First-principles data

[r²SCAN+rVV10] MoNaSbO4F2 (P-421m, tetragonal): net spin moment = 0.00 μ_B/atom